Calculated properties

unsupported 2-cation-layer ZrO2 (110) slab cleaved from the tetragonal P42/nmc phase, indexed with a = 3.6 Å, b = 3.6 Å, c = 5.2 Å, no adsorbates, symmetry imposed | r2SCAN on r2SCAN+rVV10 geometries (remark: not checked against measurements; keeps its phase only while its symmetry is held) | specific surface energy (mean of both faces): 2.69 J m⁻² | energy difference E − Em (m: bulk monoclinic P21/c phase): 2303.8 meV per cation | size of the vacuum-level shift from one face to the other: 0.00 eV
isolated slab with 6 metal-atom layers built from bulk non-polar Pbcn Hf0.5Zr0.5O2 in the (001) orientation, indices defined for lattice constants 5.0, 5.7, 5.2 Å, hafnium and zirconium occupying alternate planes, double-sided adsorption with 1 H2O per side in a 28 Å² cell | r2SCAN+rVV10 (remark: this method missed its lab check) | specific surface energy (mean of both faces, relative to the crystal and free H2O at 0 K): 0.84 J m⁻² | energy of adsorption on the initially bare film, per H2O (negative when energetically favoured): -1.928 eV
unsupported 6-cation-layer HfO2 (010) slab cleaved from the antipolar Pbca phase, Miller indices referred to a 10.0 × 5.2 × 5.0 Å cell, under +1.5% biaxial strain, clean surfaces | r2SCAN+rVV10 (remark: not checked against measurements) | specific surface energy (mean of both faces, relative to the equally strained crystal): 2.06 J m⁻² | total energy referenced to the zero-strain bulk monoclinic phase (space group P21/c): 600.9 meV per cation | E_bulk(parent crystal, same strain) − E_bulk(monoclinic P21/c, unstrained): 44.2 meV per cation | size of the vacuum-level shift from one face to the other: 0.00 eV